Calculated properties

Within rev-vdW-DF2, InGaSe2 (R3m) is found to have a formation energy per atom of -0.5 eV/atom.

Co3Ni3Cd2N2 (P4mm) was studied in DFT-LDA, where its net magnetization equals 0.3 μB/atom.

Ag2CuSn (Pmm2) was studied in PET-OMAD-S (machine-learned potential), where its lowest ω_opt(Γ) (< 0 if imaginary) equals 67.60 cm⁻¹.

Within GGA-PBEsol, a sheet of MoSe2 (+1% biaxial strain in its plane) is found to have an electron affinity (EA) of 3.9 eV.